formula & symmetry & theory & larger of the average electron and hole effective masses [mₑ] & average effective mass m* of the heavier charge carrier relative to that of the lighter one \\
\hline
orthorhombic KCaI2Br & No. 63 & r2SCAN+rVV10 & 1.52 & 2.35 \\